Calculated properties

free-standing (110) film of 3 cation layers cut from zinc blende (F-43m) GaN, clean slab, indexed to a 4.5 × 4.5 × 4.5 Å bulk cell | r2SCAN+rVV10 (remark: not checked against measurements) | mean bond length of N bound to 3 cations (at the surface) 1.89 Å | mean Bader charge of N bound to 3 cations (at the surface) -1.51 e